First-principles data

ZnLaCa (100) in I4mm, 7.2 Å slab
functional: DFT-r2SCAN
density of states within about 0.2 eV of the Fermi level: 1.057 states/eV per atom

PdRhScMg, (110) thin film, around 11 angstroms thick, outermost magnesium swapped out for lithium
functional: DFT-PBEsol
density of states within about 0.2 eV of the Fermi level: 0.460 states/eV per atom

MgYPt2 in P4/mmm, (110) surface, 9.8 Å film
functional: TM
density of states within about 0.2 eV of the Fermi level: 0.356 states/eV per atom

EuFe2P2 in I4/mmm, (101) surface, 10.6 Å film
functional: DFT-r2SCAN
density of states within about 0.2 eV of the Fermi level: 0.611 states/eV per atom
spin polarisation near the Fermi level: 48.71 %

Ag5Pd2La4 (100) in P2/m, 7.4 Å slab
functional: DFT-r2SCAN
density of states within about 0.2 eV of the Fermi level: 0.680 states/eV per atom

MoTa2N3 (11-20) in P-6m2, 8.7 Å slab
functional: DFT-HSE06
density of states within about 0.2 eV of the Fermi level: 0.297 states/eV per atom

MnRbSe2 (100) in I-4m2, 5.9 Å slab
functional: DFT-PBEsol
remark: doubtful
density of states within about 0.2 eV of the Fermi level: 0.527 states/eV per atom

Mn2PbO6 in P-31m
functional: DFT-PBEsol
remark: not the ground state
density of states within about 0.2 eV of the Fermi level: 0.410 states/eV per atom
spin polarisation near the Fermi level: 60.63 %
shear modulus (Hill average): 69.69 GPa
Young's modulus (Hill average): 170.4 GPa
elastic constant C11: 283.8 GPa
elastic constant C12: 101.1 GPa

L12 Ni3Pt (311), 5.4 Å slab
functional: DFT-PBEsol
density of states within about 0.2 eV of the Fermi level: 1.685 states/eV per atom
spin polarisation near the Fermi level: -66.89 %
largest spin moment on one atom: 0.828 μB

CsCl-type RuV
functional: DFT-HSE06
density of states within about 0.2 eV of the Fermi level: 1.222 states/eV per atom
mean Fermi velocity: 3.908 10⁵ m/s

BiIrSc in F-43m
functional: vdW-DF3-opt1
density of states within about 0.2 eV of the Fermi level: 0.874 states/eV per atom
mean Fermi velocity: 3.781 10⁵ m/s

ZnRu4V3 (11-20) in R-3m, 10.5 Å slab
functional: WC
density of states within about 0.2 eV of the Fermi level: 0.760 states/eV per atom

Al4InY5 (110) in P4/mmm, 10.1 Å slab
functional: DFT-r2SCAN
density of states within about 0.2 eV of the Fermi level: 0.523 states/eV per atom

Mo3V2Nb4 (10-10) in P-3m1, 11.6 Å slab
functional: DFT-HSE06
density of states within about 0.2 eV of the Fermi level: 0.764 states/eV per atom

Zr3O, (11-20) thin film, around 11 angstroms thick, outermost zirconium swapped out for titanium
functional: DFT-HSE06
density of states within about 0.2 eV of the Fermi level: 0.406 states/eV per atom
spin polarisation near the Fermi level: 2.72 %
largest spin moment on one atom: 1.166 μB

Cu5Sb (010) in C2/m, 3.7 Å slab
functional: DFT (LDA)
remark: doubtful
density of states within about 0.2 eV of the Fermi level: 0.325 states/eV per atom

In3CuRh2La3 (10-10) in P-62m, 19.5 Å slab
functional: DFT-r2SCAN
density of states within about 0.2 eV of the Fermi level: 0.605 states/eV per atom

Pd2ZrLa, (110) thin film, thickness ≈ 7 Å, indices referred to the ordered cell, Sc substituted for the outermost La
functional: DFT-PBEsol
remark: doubtful
density of states within about 0.2 eV of the Fermi level: 1.040 states/eV per atom

InAg2MgBa in I-4m2
functional: DFT-r2SCAN
density of states within about 0.2 eV of the Fermi level: 0.552 states/eV per atom

Fe2Ti4As3, (010) thin film, t_film ≈ 11 Å, surface ∥ parent {10-10}_hex, Zr replacing the outermost Ti
functional: DFT-PBEsol
density of states within about 0.2 eV of the Fermi level: 0.868 states/eV per atom
spin polarisation near the Fermi level: -24.91 %
largest spin moment on one atom: 2.152 μB

VHfCr2N4 in R3m
functional: SOGGA
density of states within about 0.2 eV of the Fermi level: 0.572 states/eV per atom
spin polarisation near the Fermi level: 32.32 %
largest spin moment on one atom: 2.558 μB

TbRu2P2 in I4/mmm, (100) surface, 4.0 Å film
functional: HISS
remark: doubtful
density of states within about 0.2 eV of the Fermi level: 0.341 states/eV per atom
spin polarisation near the Fermi level: 7.41 %
largest spin moment on one atom: 6.071 μB

Zn2Au2Pd in R-3m
functional: DFT-PBEsol
density of states within about 0.2 eV of the Fermi level: 0.220 states/eV per atom
shear modulus (Hill average): 40.20 GPa
Young's modulus (Hill average): 110.9 GPa
elastic constant C11: 247.1 GPa
elastic constant C12: 136.9 GPa
elastic constant C13: 113.0 GPa

CoPTe in Pmn21, (100) surface, 3.6 Å film
functional: DFT-PBEsol
density of states within about 0.2 eV of the Fermi level: 0.839 states/eV per atom

Zr in Fm-3m, (110) surface, 4.7 Å film
functional: DFT-PBEsol
density of states within about 0.2 eV of the Fermi level: 1.565 states/eV per atom

TiTaNb in I4mm
functional: DFT-r2SCAN
density of states within about 0.2 eV of the Fermi level: 1.768 states/eV per atom
mean Fermi velocity: 3.243 10⁵ m/s

ZnCa4Ba (110) in P4/mmm, 8.1 Å slab
functional: r2SCAN+SOC
remark: doubtful
density of states within about 0.2 eV of the Fermi level: 1.158 states/eV per atom

AlInSc, (11-20) thin film, around 14 angstroms thick, outermost aluminum swapped out for magnesium
functional: DFT-PBEsol
density of states within about 0.2 eV of the Fermi level: 0.610 states/eV per atom

Ni3Ru4, (100) thin film, ~8 Å thick ({221} of the parent cubic lattice), outermost Ru replaced by Ir
functional: optB86b-vdW
density of states within about 0.2 eV of the Fermi level: 1.442 states/eV per atom

ScNi2B2C in I4/mmm, (100) surface, 5.0 Å film
functional: vdW-DF3-opt2
density of states within about 0.2 eV of the Fermi level: 0.648 states/eV per atom

Fe3Ta2La (110) in P4/mmm, 6.4 Å slab
functional: r2SCAN+rVV10
density of states within about 0.2 eV of the Fermi level: 0.906 states/eV per atom
spin polarisation near the Fermi level: -13.31 %
largest spin moment on one atom: 2.464 μB

ZnAuMgBa in R3m
functional: r2SCAN+SOC
density of states within about 0.2 eV of the Fermi level: 0.509 states/eV per atom
mean Fermi velocity: 5.789 10⁵ m/s